First-principles data

Calculations on Hg1 P4 (#164) with r²SCAN yield a r2SCAN electron-phonon coupling constant λ at a doping of 0.1 electrons per atom of 0.99, an Allen-Dynes logarithmic average frequency ωln for n-type doping of 0.1 carriers per atom, calculated with r2SCAN of 13.4 meV, a r2SCAN superconducting transition temperature from anisotropic theory with 0.1 added electrons per atom of 14.1 K and a r2SCAN superconducting transition temperature at a doping of 0.1 electrons per atom of 11.1 K.

Calculations on SrCa4O5 (C2/m) with r²SCAN yield a r2SCAN electron-phonon coupling constant λ at a doping of 0.1 electrons per atom of 0.26, an Allen-Dynes logarithmic average frequency ωln for n-type doping of 0.1 carriers per atom, calculated with r2SCAN of 33.6 meV, a r2SCAN superconducting transition temperature from anisotropic theory with 0.1 added electrons per atom of 0.0 K and a r2SCAN superconducting transition temperature at a doping of 0.1 electrons per atom of 0.0 K.

Calculations on Al1 Nd3 Te6 (#36) with r²SCAN yield a r2SCAN electron-phonon coupling constant λ at a doping of 0.1 electrons per atom of 0.36, an Allen-Dynes logarithmic average frequency ωln for n-type doping of 0.1 carriers per atom, calculated with r2SCAN of 9.3 meV, a r2SCAN superconducting transition temperature from anisotropic theory with 0.1 added electrons per atom of 0.2 K and a r2SCAN superconducting transition temperature at a doping of 0.1 electrons per atom of 0.2 K.